DFT results

An O atom (bonded to 3 In and 1 Zn at 2.05 to 2.51 Å) in amorphous oxide with a metal composition of In:Ga:Zn = 1:1:2 (defect-free, quenched sample 1) was studied in r2SCAN with semicore states (remark: such values missed their lab check; a learned potential made the glass), where its ¹⁷O quadrupole coupling C_Q (eQV_zz/h) equals 3.33 MHz.
Within hybrid DFT (HSE06), the H-decorated dangling bond on an As atom bonded to two Ga and one In near the interface between Al₂O₃ and the In₀.₅Ga₀.₅As(110) substrate (1.0 Å into the In0.5Ga0.5As from interface 2, the lower (110) face of In0.5Ga0.5As against Al2O3) (remark: one site in one model; one charge is only metastable; a lower structure may be missing; this method missed its lab check) is found to have an E_t − E_v (0/-1), In₀.₅Ga₀.₅As of 1.39 eV.
Within r2SCAN+rVV10//rev-vdW-DF2, the (101) surface of WSi2 (I4/mmm) (outer planes as cut: Si/W/Si/Si at depths of 0.0/1.0/2.0/3.0 Å, axes: 3.2 × 3.2 × 7.9 Å) (remark: not checked against measurements) is found to have a surface energy per unit area of 2.55 J m⁻².
gaseous BCl(NEt2) (name: chloro(diethylamido)boron) was studied in binary-encounter-Bethe (BEB) theory on Hartree-Fock orbitals with an ωB97M-V threshold (remark: not checked against measurements), where its maximum total electron ionization cross section σ_max equals 17.3 Å² and its electron energy at the ionization cross section maximum equals 75 eV.